Calculated properties

| Compound | Symmetry | System | Functional | Theoretical lowest direct band-gap energy E_dir [eV] | experiment |
|---|---|---|---|---|---|
| A-type Y2O3 | P-3m1 | +1.5% shear strain between [11-20] and [0001] | HSE06@PBE | 6.356 | unstrained Y2O3 (Ia-3): band gap = 5.6 eV (approximate value) |
| ScAlSi2O7 | C2 | - | HSE06 hybrid DFT | 6.544 | - |